Simulation summary

[B3LYP-D4/C-PCM with 12 explicit outer waters] aqueous [VO2F3]²⁻, trigonal bipyramidal, singlet: ⟨d(V–F)⟩ = 1.913 Å, mean V–O(oxido) bond length = 1.627 Å, number of H-bonds donated to outer-shell waters = 0.00, number of H-bonds accepted by the solute from the outer waters = 8
[B3LYP-D4/C-PCM with 12 explicit outer waters] VF3(H2O)3⁻ (aq), octahedral, S = 3/2: ⟨d(V–F)⟩ = 2.101 Å, average V–OH₂ bond length = 2.193 Å, number of H-bonds donated to outer-shell waters = 6, number of H-bonds accepted by the solute from the outer waters = 9
[B3LYP-D4/C-PCM with 12 explicit outer waters] [VOF5]²⁻ in aqueous solution, octahedral, S = 0: ⟨d(V–F)⟩ = 1.904 Å, mean V–O(oxido) bond length = 1.575 Å, number of H-bonds donated to outer-shell waters = 0.00, number of H-bonds accepted by the solute from the outer waters = 7